- SbNbTe5 in #6: PBE average distance from the Sb site to its 6 nearest neighbors 3.138 Å
- AgH4SbO4 in #10: PBE+D3(BJ) average distance from the Sb site to its 6 nearest neighbors 2.322 Å
- Sr4RhSbO8 in #12: PBEsol average distance from the Sb site to its 6 nearest neighbors 1.984 Å
- Ag2BiSbS4 in #12: PBEsol average distance from the Sb site to its 6 nearest neighbors 2.766 Å
- TaSbO5 in #6: PBE average distance from the Sb site to its 6 nearest neighbors 1.998 Å
- Li2Mn3SbO8 in C2/m: PBE average distance from the Sb site to its 6 nearest neighbors 2.024 Å
- Pb2Sb2Te5 in #8: PBEsol average distance from the Sb site to its 6 nearest neighbors 3.086 Å
- TaNb5Sb6 in #8: r²SCAN average distance from the Sb site to its 6 nearest neighbors 2.805 Å
- ScTaSb2Cl2 in #10: PBE+D3(BJ) average distance from the Sb site to its 6 nearest neighbors 3.041 Å
- Y2TaSbO8 in #8: PBE average distance from the Sb site to its 6 nearest neighbors 1.997 Å
- Y4SbO4Cl in P2/m: PBE average distance from the Sb site to its 6 nearest neighbors 3.056 Å
- Li4YSbO6 in #5: PBEsol average distance from the Sb site to its 6 nearest neighbors 2.010 Å